Calculated properties

| Formula | Space group | Case | Functional | Remark | Surface formation energy [J/m²] |
|---|---|---|---|---|---|
| Pd₈AuZn₂ (001) | #12 | film thickness 5.9 Å | PET-OMat-S (machine-learned potential) | - | 1.47 |
| SrRu₂O₆ (101̄1) | #162 | film thickness 10.2 Å | DFT-LDA | doubtful: it includes the strain energy of another functional's geometry | 1.06 |